{"compound": "NaSbSe2(101) slab", "space_group": "P21/c", "method": "r2SCAN+rVV10", "surface energy σ [J/m2]": 0.32}
{"compound": "Ir5Si4", "space_group": "P4/m", "system": "(211) surface", "method": "DFT-r2SCAN", "surface energy σ [J/m2]": 1.06}
{"compound": "GaInI4(010) slab", "space_group": "Pnna", "method": "r2SCAN+rVV10", "surface energy σ [J/m2]": 0.16}
{"compound": "AlGaCuAgS4(110) slab", "space_group": "P2221", "method": "r2SCAN+rVV10", "surface energy σ [J/m2]": 0.66}
{"compound": "LiNbO3-type PbZnO3", "space_group": "R3c", "system": "(11-26) surface", "method": "DFT-r2SCAN", "surface energy σ [J/m2]": 1.10}
{"compound": "Bi8GdGe7SbTe19(010) slab", "space_group": "Cm", "method": "r2SCAN+rVV10", "surface energy σ [J/m2]": 0.50}
{"compound": "Al6Zn3SiP4Se8(105) slab", "space_group": "I-42m", "method": "DFT-r2SCAN", "remark": "may be polar", "surface energy σ [J/m2]": 0.78}
{"compound": "Fe7Co4Ga", "space_group": "P-1", "system": "(001) surface", "method": "DFT-r2SCAN", "surface energy σ [J/m2]": 2.29}
{"compound": "Mg10Sb2Te7", "space_group": "C2", "system": "(131) surface", "method": "r2SCAN+rVV10", "surface energy σ [J/m2]": 0.49}
{"compound": "BaBe2N2", "space_group": "I4/mcm", "system": "(103) surface", "method": "DFT-r2SCAN", "surface energy σ [J/m2]": 0.96}
{"compound": "Nb5N6", "space_group": "P63/mcm", "system": "(0001) surface", "method": "DFT-r2SCAN", "surface energy σ [J/m2]": 2.26}
{"compound": "LaNbO4", "space_group": "Pbcn", "system": "(001) surface", "method": "r2SCAN+rVV10", "surface energy σ [J/m2]": 1.02}
{"compound": "Hf3Au4O8(11-20) slab", "space_group": "R-3m", "method": "DFT-r2SCAN", "surface energy σ [J/m2]": 0.80}
{"compound": "HgBaSe2(131) slab", "space_group": "Cmc21", "method": "r2SCAN+rVV10", "surface energy σ [J/m2]": 0.49}
{"compound": "Mo3ZrO8(10-12) slab", "space_group": "P-3m1", "method": "DFT-r2SCAN", "surface energy σ [J/m2]": 1.57}
{"compound": "Mo3TiHf2C6(11-20) slab", "space_group": "P63/mcm", "method": "DFT-r2SCAN", "surface energy σ [J/m2]": 2.90}
{"compound": "Zr2W3Si", "space_group": "P63/mmc", "system": "(10-11) surface", "method": "DFT-r2SCAN", "surface energy σ [J/m2]": 2.66}
{"compound": "Cd4MgSe5(310) slab", "space_group": "I-4", "method": "r2SCAN+rVV10", "surface energy σ [J/m2]": 0.63}
{"compound": "AgAsO3(331) slab", "space_group": "F-43m", "method": "DFT-r2SCAN", "surface energy σ [J/m2]": 0.83}
{"compound": "ε-tricopper antimonide(100) slab", "space_group": "Pmmn", "method": "DFT-r2SCAN", "surface energy σ [J/m2]": 0.43}
{"compound": "beta-hafnium oxide phosphate(100) slab", "method": "DFT-r2SCAN", "surface energy σ [J/m2]": 0.64}
{"compound": "ZnInAlSnN4", "space_group": "Pc", "system": "(100) surface", "method": "DFT-r2SCAN", "surface energy σ [J/m2]": 1.82}
{"compound": "Al2GeTe(102) slab", "space_group": "I-42d", "method": "r2SCAN+rVV10", "surface energy σ [J/m2]": 0.83}
{"compound": "CrNa3O4(110) slab", "space_group": "P-42m", "method": "DFT-r2SCAN", "surface energy σ [J/m2]": 0.50}